1. hexagonal LaCmBr$_3$Cl$_3$ [P-6], uniaxial strain ∥ [11-20]: -3%: DFT (PBEsol) volume 26.5 Å³ per atom
2. monoclinic CaGe$_4$O$_9$ [C2], under biaxial strain of +0.5% in the (010) plane: evGW0@r2SCAN calculated smallest direct gap 6.006 eV
3. tetragonal AuAlSiO$_4$ [I-4]: RPA@r2SCAN (remark: doubtful: it includes the strain energy of another functional's geometry) formation energy -2.30 eV per atom
4. orthorhombic InGa$_5$P$_3$As$_3$ [Pmm2]: SevenNet-0 (machine-learned potential) lowest optical phonon at the zone centre (negative if imaginary) 53.80 cm⁻¹